DFT (r2SCAN) run on Li2ZnAl2O5 [P21] (remark: without LO-TO splitting) finished: highest optical phonon frequency at Γ = 821 cm-1
DFT (r2SCAN) run on Mg3CdTa2O9 [P3c1] finished: net spin moment = 0.0 μB per atom
hybrid DFT (HSE06) run on Cd5(BO3)3Br [Cm] finished: theoretical minimum vertical gap between the valence and conduction bands = 3.49 eV
PBEsol, Reuss's bound at 300 K run on NiSi3P3 [Imm2] finished: Reuss lower bound on the bulk modulus at T = 300 K from GGA-PBEsol = 107.3 GPa